## monoclinic YNaI4 in No. 10
HSE06 results
theoretical min. direct gap: 3.24 eV
theoretical electronic band gap E_g with SOC included: 2.88 eV

## rhombohedral NbAs2S2 in No. 160
r²SCAN+D3 results
formation energy: -0.72 eV/atom

## cubic CdThLi2 in No. 225
r²SCAN results
formation energy: 0.05 eV/atom

## trigonal Lu3SCl7 in No. 156
HSE06+D3 results
magnetic moment per atom: 0.00 μB per atom

## orthorhombic magnesium metagermanate (MgGeO3) in No. 73
r²SCAN results
ρ: 4.88 g/cc
energy above the lowest-energy combination of other phases: 93 meV atom⁻¹
atomization energy per atom: 5.08 eV/atom
measured: MgGeO3 (ilmenite, R-3): density = 4.97 g/cm³

## tetragonal TlK3F4 in No. 139
r²SCAN results
magnetic moment per atom: 0.00 μB per atom

## cubic ordered Hf0.5Ti0.5Be in No. 225
r²SCAN results
magnetic moment per atom: 0.00 μB per atom

## trigonal iridium oxide (IrO2) in No. 164
vdW-DF3-opt2 results
magnetic moment per atom: 0.00 μB per atom